ceria (CeO2), Mo substitutional on Ce (Mo_Ce) / r2SCAN with HSE06 band edges (remark: a further charge may be stable) / highest stable charge 2 e / lowest stable charge 0.00 e
SiO2 on Ge(001), Ge atom (bonded to 4 Ge at 2.44 to 2.49 Å; 1.9 Å into the Ge from the interface) in a stack / PBEsol ΔSCF on HSE06 geometries (remark: atoms' shifts narrowly missed their lab check; one small model of the interface) / core-level Ge 2p binding-energy shift (relative to the mean line inside the Ge) -0.05 eV / initial-state part of the Ge 2p shift (relative to the mean line inside the Ge) -0.06 eV / final-state (screening) part of the Ge 2p shift (relative to the mean line inside the Ge) 0.01 eV
anatase TiO2 supercell of 8 formula units with 1 Y and 1 P substituting for Ti, lowest arrangement found, stress-free, space group Cm, the ideal anatase cell's axes a ≤ b / PBEsol on r2SCAN+rVV10 geometries (remark: this method missed its lab check; the anatase cell is partly reconstructed) / optical permittivity along a 5.97 / optical permittivity along b 5.87 / optical permittivity along c 5.10
the reaction CH2CHCH* → CH2CHC* + H* on Ir(111) / RPBE//rev-vdW-DF2 / activation barrier from the adsorbed reactant 0.35 eV
NP-LaPtSn, r2SCAN structure, axes b < a < c / LAK + Boltzmann transport with a constant relaxation time (remark: the same calculation in r2SCAN missed its lab check on Hall coefficients for a constant mean free path; the mean Hall coefficient's sign depends on the scattering that is assumed; so anisotropic that a polycrystal's value can lie far from the mean) / ordinary weak-field Hall coefficient at 295 K (negative if electron-like) (field along a) 7.77 ×10⁻¹⁰ m³/C / ordinary weak-field Hall coefficient at 295 K (negative if electron-like) (field along b) -4.11 ×10⁻¹⁰ m³/C / ordinary weak-field Hall coefficient at 295 K (negative if electron-like) (field along c) 6.37 ×10⁻¹⁰ m³/C / ordinary weak-field Hall coefficient at 295 K (negative if electron-like) (averaged over directions) 3.35 ×10⁻¹⁰ m³/C
atomic F adsorbed on graphite(0001), coverage 0.77 per nm² / r2SCAN+rVV10 / deformation energy of the surface 0.84 eV / interaction energy of the deformed adsorbate and surface -2.39 eV / nonlocal dispersion term of the adsorption energy -0.08 eV / zero-point energy change on adsorption 0.06 eV / highest harmonic wavenumber of the adsorbate 421 cm-1
CaF2 (calcium fluoride) (Fm-3m, cubic), Cl substitutional on F (Cl_F) / r2SCAN with HSE06 band edges (remark: a further charge may be stable) / lowest stable charge 0.00 e
clean (110) facet of Mo, reaction MeSH → CH3S* + H* (by C-H scission; MeSH = methanethiol), 1.12 nm² cell / RPBE//r2SCAN+rVV10 (remark: not checked against measurements) / reaction energy (from the separated reactants to the adsorbed products, with the surface annealed) -1.01 eV